According to PBEsol+DMFT, MnCr2WO8 in Cmmm has a largest lasting moment of a d shell in the paramagnet of 2.964 μB and a largest instantaneous moment of a d shell of 3.123 μB.
According to DFT-HSE06, a neutral nitrogen interstitial (Nᵢ) in Hf₂AlN MAX phase in P6₃/mmc, #194 (32-atom cell, chemical potentials of the pure elements) (remark: doubtful: it includes the strain energy of another functional's geometry) has a formation energy of -0.36 eV.
At the DFT-HSE06 level, BaAlInPo₄ in I222, #23 shows a theoretical band gap of 1.22 eV.
According to DFT-r2SCAN, a neutral tin monovacancy (V_{Sn}) (site 2 of 2) in Sn₂Si₆C₇Ge in Cm, #8 (32-atom cell, chemical potentials of the pure elements) has a formation energy of 3.81 eV.